Computed values

crystal	system	method	remark	reaction energy (electronic) [eV]	reaction free energy at 200 °C with each gas at 1 bar [eV]	reaction free energy at 300 °C with each gas at 1 bar [eV]	reaction free energy at 400 °C with each gas at 1 bar [eV]
the reaction Mo(acac)3(g) + 3/2 Si2H6(g) → Mo(s) + 3 SiH3OC(CH3)(CHC(CH3)(O))(g)	acac: acetylacetonate	optB88-vdW//rev-vdW-DF2	this method missed its lab check, putting depositions too far uphill	-0.05	-0.46	-0.56	-0.66
reaction 6 Al(CH3CH(CH2)CH3)3(g) + Ru(CO)4(g) → RuAl6(s) + 9 CH3CH(CH3)CH3(g) + 9 CH3C(CH2)CH3(g) + 4 CO(g)	-	rev-vdW-DF2	this method missed its lab check, putting depositions too far uphill	-0.38	-11.54	-13.72	-15.86
the reaction [RuCl2(CO)3]2(g) + 13 SiH2Cl2(g) → Ru2Si3(s) + 10 SiHCl3(g) + 6 CO(g) + 8 H2(g)	-	rev-vdW-DF2	this method missed its lab check, putting depositions too far uphill	-0.79	-7.03	-8.18	-9.34
the reaction SiH2I2(g) → 1/2 Si(s) + 1/2 SiI4(g) + H2(g)	-	RPBE//rev-vdW-DF2	not checked against measurements	0.06	-0.11	-0.14	-0.17
reaction 5 [AlH(CH3)2]2(g) + TiI4(g) → TiAl2(s) + 4 Al(CH3)3(g) + 4 Al(CH3)2I(g) + 5 H2(g)	-	optB88-vdW//rev-vdW-DF2	this method missed its lab check, putting depositions too far uphill	2.73	-2.48	-3.48	-4.48
reaction Ta(N(CH3)2)5(g) + 3 Al(CH3)3(g) + 2 H2(g) → Al3Ta(s) + 5 CH3NCH2(g) + 9 CH4(g)	-	rev-vdW-DF2	this method missed its lab check, putting depositions too far uphill	-0.27	-5.09	-6.07	-7.02
reaction Rh(acac)3(g) + AlCl3(g) + 12 H2(g) → RhAl(s) + 15/2 C2H4(g) + 3 HCl(g) + 6 H2O(g)	acac: acetylacetonate	RPBE//rev-vdW-DF2	this method missed its lab check, putting depositions too far uphill	-0.70	-2.83	-3.53	-4.18
reaction Ir(C2H4)2Cp(g) + 49/2 O3(g) → Ir(s) + 9 CO2(g) + 49/2 O2(g) + 13/2 H2O(g)	-	optB88-vdW//rev-vdW-DF2	this method missed its lab check, putting depositions too far uphill	-85.75	-95.24	-97.32	-99.35